Calculated properties

HSE06 gives Mg_C in 4H-silicon carbide (Wyckoff site 2a, coordination number 4 with Si ligands, mean distance 1.89 Å, each chemical potential equal to the energy per atom of the pure element) (remark: not checked against measurements) a defect formation energy E^f for a mid-gap Fermi level of 8.68 eV, a favored charge state for the Fermi level at the gap center of 2 e, a charge-state +4 formation energy (E_F at the VB maximum) of 3.57 eV, a charge-state +3 formation energy (E_F at the VB maximum) of 4.31 eV, a charge-state +2 formation energy (E_F at the VB maximum) of 5.54 eV and a charge-state 0 formation energy (E_F at the VB maximum) of 9.21 eV.